Calculated properties

Q: What does DFT (PBEsol) give for a neutral Al-site vacancy in triclinic Al₂PdPt₈ (space group P1̄) (simulation box of 33 atoms)?
A: The average DOS within approximately ±0.4 eV of the Fermi level is 0.818 states/eV per atom.

Q: What does HSE06 hybrid DFT give for rhombohedral MoY₆O₁₂ (space group R3̄)?
A: The a-axis lattice constant is 9.727 Å and the unit-cell edge length c is 9.310 Å.

Task: estimate the DFT (PBEsol) result for a (010)-oriented monoclinic Ta₃Zr₂Si₄ surface (space group P2₁/c) (3.4 Å thick film).
Answer: work function Φ 4.1 eV

Q: What does HSE06 hybrid DFT give for neutral Sn on the Se site in hexagonal SnSc₄C₂Se (space group P6̄m2) (simulation box of 32 atoms)?
A: The average DOS within approximately ±0.4 eV of the Fermi level is 0.223 states/eV per atom.

Task: estimate the r2SCAN meta-GGA result for a neutral Zn vacancy in Nb2Rh3Zn (space group P4/mmm) (24-atom cell, from the pure elements).
Answer: defect formation enthalpy ΔHf 2.3 eV

Task: estimate the BEEF-vdW result for a substitutional As impurity at the Se site (site 2 of 3) in triclinic ordered PtSe₁.₂Te₀.₈ (space group P1̄) (sublattice concentration 1/12).
Answer: average DOS within approximately ±0.4 eV of the Fermi level 0.337 states/eV per atom

Q: What does HSE06 hybrid DFT give for Au substituting for Sn in SnZnCrSe4 (space group Imma) (1 in 4)?
A: The substitution energy E_sub is 0.9 eV.

Q: What does HSE06 hybrid DFT give for triclinic SnHfLi₄Na₄O₈ (space group P1̄)?
A: The calculated Eg is 4.2 eV.

Task: estimate the DFT (PBEsol) result for Zn substituting for Si in MgLaRhSi2 (space group I-4m2) (1 in 10).
Answer: average DOS within approximately ±0.4 eV of the Fermi level 0.586 states/eV per atom

Task: estimate the r2SCAN meta-GGA result for monoclinic Al₆InScN₈ (space group C2/m).
Answer: calculated widest DOS gap near the Fermi level EF 2.355 eV and calculated E_gap (HOMO-LUMO) 2.355 eV

Task: estimate the TM result for a (010) slab of Pt₂B (about 8 Å thick, with gold in place of the outermost platinum).
Answer: work function Φ 4.7 eV

Task: estimate the HSE06 hybrid DFT result for a substitutional Se impurity at the Te site (site 2 of 2) in monoclinic SnY₃Te₂ (space group C2/c) (sublattice concentration 1/12).
Answer: substitution energy E_sub -0.6 eV

Task: estimate the PET-OMat-S (machine-learned potential) result for Nb2CrMn (space group Fm-3m).
Answer: V/N 15 A^3/atom

Task: estimate the DFT (PBEsol) result for V5Ru2 (space group C2/m).
Answer: K0 249 GPa

Task: estimate the HSE06 hybrid DFT result for a substitutional K impurity at the Ba site in tetragonal Ga₆IrBa (space group P4/mmm) (sublattice concentration 1/4).
Answer: substitution energy E_sub 1.9 eV

Q: What does DFT-LDA give for a neutral Ge-on-Te antisite (site 8 of 8) in Ge2Bi3SbTe8 (space group P1) (28-atom cell, from the pure elements)?
A: The defect formation enthalpy ΔHf is 1.8 eV.